First-principles data

Q: What does r2SCAN give for TiCo₂Al₂ (I4/mmm) (2 GPa)?
A: The density of states N(E) averaged over approximately E_F ± 0.2 eV is 0.695 states/eV per atom, the DOS spin polarization near E_F is -47.06 % and the maximum site-projected spin moment is 1.693 μB.

Task: estimate the rev-vdW-DF2 result for La6LuScO2 (Fm-3m).
Answer: density of states N(E) averaged over approximately E_F ± 0.2 eV 0.886 states/eV per atom

Q: What does r2SCAN give for NbTaC (P21/m)?
A: The density of states N(E) averaged over approximately E_F ± 0.2 eV is 0.256 states/eV per atom, the directionally averaged bare plasma frequency is 3.404 eV and the bulk resistivity × MFP, directional mean is 23.98 10⁻¹⁶ Ω m².

Q: What does LDA give for Sr₂ZnCd₃Ga₂Si₂ (C2)?
A: The density of states N(E) averaged over approximately E_F ± 0.2 eV is 0.253 states/eV per atom.

Task: estimate the rev-vdW-DF2 result for MgHfZn₄ (P6/mmm).
Answer: density of states N(E) averaged over approximately E_F ± 0.2 eV 0.293 states/eV per atom

Q: What does WC give for rock-salt zirconium carbide (+3% biaxial (110) strain at constant perpendicular cell length)?
A: The density of states N(E) averaged over approximately E_F ± 0.2 eV is 0.161 states/eV per atom and the average v_F is 5.416 10⁵ m/s.

Q: What does r2SCAN+D3(BJ)-ATM give for Ta₅NbC₃ (P3m1)?
A: The density of states N(E) averaged over approximately E_F ± 0.2 eV is 0.237 states/eV per atom.

Q: What does r2SCAN+rVV10 give for molybdenum diphosphide (MoP₂) (Cmc2₁) ((100) biaxial strain, ε = -1%)?
A: The density of states N(E) averaged over approximately E_F ± 0.2 eV is 0.165 states/eV per atom, the energy relative to the unstrained structure is 3.999 meV per atom and the average in-plane stress (σ_xx + σ_yy)/2 (tensile > 0) is -4.336 GPa.

Task: estimate the r2SCAN+rVV10 result for WZrS₂Se₂ (P3m1) ((0001) biaxial strain, ε = -0.8%).
Answer: density of states N(E) averaged over approximately E_F ± 0.2 eV 0.256 states/eV per atom, energy relative to the unstrained structure 1.885 meV per atom and average in-plane stress (σ_xx + σ_yy)/2 (tensile > 0) -1.803 GPa

Q: What does PBEsol give for SrGa₂Bi (P4/mmm)?
A: The density of states N(E) averaged over approximately E_F ± 0.2 eV is 0.501 states/eV per atom, the Voigt–Reuss–Hill shear modulus is 22.41 GPa, the Young's modulus (Voigt–Reuss–Hill average) is 57.02 GPa, the C11 is 69.19 GPa, the C12 is 37.49 GPa and the C13 is 25.75 GPa.

Q: What does r2SCAN give for VMo₂CrO₆ (R3)?
A: The density of states N(E) averaged over approximately E_F ± 0.2 eV is 0.444 states/eV per atom.

Q: What does HSE06 give for Ir₂FeNi (I-4m2)?
A: The density of states N(E) averaged over approximately E_F ± 0.2 eV is 0.443 states/eV per atom, the DOS spin polarization near E_F is 35.70 % and the maximum site-projected spin moment is 3.493 μB.

Task: estimate the SOGGA result for BaLaTe₂ (R-3m).
Answer: density of states N(E) averaged over approximately E_F ± 0.2 eV 0.471 states/eV per atom and average v_F 5.608 10⁵ m/s

Q: What does r2SCAN give for SrNiAuCd (R3m)?
A: The density of states N(E) averaged over approximately E_F ± 0.2 eV is 0.457 states/eV per atom and the average v_F is 5.590 10⁵ m/s.

Task: estimate the HISS result for Sc₂HfN₃ (P-3m1).
Answer: density of states N(E) averaged over approximately E_F ± 0.2 eV 0.140 states/eV per atom

Q: What does PBEsol give for ZnNbF₆ (P312) ((0001) biaxial strain, ε = +0.8%)?
A: The density of states N(E) averaged over approximately E_F ± 0.2 eV is 1.560 states/eV per atom, the energy relative to the unstrained structure is 0.456 meV per atom and the average in-plane stress (σ_xx + σ_yy)/2 (tensile > 0) is 0.495 GPa.